Simulation summary

compound	case	theory	remark	log10 of the uptake rate on Ru(0001) over that on fluorinated Al2O3 (150 °C)	log10 of the uptake rate on Ru(0001) over that on fluorinated Al2O3 (250 °C)	log10 of the uptake rate on Ru(0001) over that on fluorinated Al2O3 (350 °C)
bare Ru(0001) versus amorphous Al2O3 with 7.2 F per nm²	initial uptake of tricarbonyl(trimethylenemethane)ruthenium with no inhibitor, precursor at 10 Pa	transition-state theory on r²SCAN+rVV10 (no better than guessing on published processes)	this method missed its lab check on sticking probabilities; first steps on ideal surfaces, not a film's selectivity; one patch of a glass that a learned potential made; the slab has a lower form; this approach missed its lab check on selectivity; uptake on Ru(0001) may be too high	11.7	10.4	9.5